Simulation summary

crystal & symmetry & case & functional & result \\
\hline
Co3Al3Si4 & Im-3m, #229 & - & PBE & net moment 0.0 μB per atom \\
Ag4Bi & Ccce, #68 & at 0.5 GPa & PBEsol & density of states within about 0.2 eV of the Fermi level 0.317 states/eV per atom \\
Ta4NbC5 & R-3m, #166 & - & PET-OMat-S (machine-learned potential) & elastic constant C44 212.1 GPa; Poisson's ratio (Hill average) 0.263; longitudinal speed of sound in a polycrystal 6.486 km/s; transverse speed of sound in a polycrystal 3.679 km/s; elastic Debye temperature 543.2 K \\
RbZr2PCl6 & P4/mmm, #123 & - & PBE & density of states within about 0.2 eV of the Fermi level 1.242 states/eV per atom \\
CsNa2Fe2F7 & I4/mmm, #139 & - & PBE+U & volume 15 Å³ per atom \\
ZrMoN2 & P-3m1, #164 & - & SevenNet-l3i5 (machine-learned potential) & lowest optical phonon at the zone centre (negative if imaginary) 83.33 cm⁻¹ \\
WMoB & P3m1 & - & PET-OMat-S (machine-learned potential) & elastic constant C44 123.3 GPa; Poisson's ratio (Hill average) 0.295; longitudinal speed of sound in a polycrystal 5.865 km/s; transverse speed of sound in a polycrystal 3.162 km/s; elastic Debye temperature 447.0 K \\
Sr3HfTi2O9 & P4/mmm, #123 & +1.2% uniaxial strain along [001] & PBEsol & hole mass (harmonic mean over directions) 1.698 m_e; energy relative to the unstrained cell 1.639 meV/atom; uniaxial stress, positive in tension 3.655 GPa \\
SnPtSe4 & - & sheet, +2.4% biaxial strain in its plane & PBE & electron affinity 4.7 eV \\
Al4PAs3 & Amm2, #38 & - & r2SCAN+rVV10 & energy of formation -0.6 eV per atom \\
TiMoC & R3m & - & PBE & density of states within about 0.2 eV of the Fermi level 0.738 states/eV per atom; mean Fermi velocity 2.553 10⁵ m/s; Drude plasma energy (mean over directions) 3.314 eV; Drude plasma energy (in the basal plane) 3.212 eV; Drude plasma energy (along c) 3.508 eV; resistivity times mean free path, ρλ (mean over directions) 13.71 10⁻¹⁶ Ω m² \\
Li4SrSe2I2 & P4/mmm & - & PBEsol & hole mass (harmonic mean over directions) 0.658 m_e; shear modulus (Hill average) 10.72 GPa; Young's modulus (Hill average) 28.04 GPa; elastic constant C11 43.22 GPa; elastic constant C12 19.97 GPa \\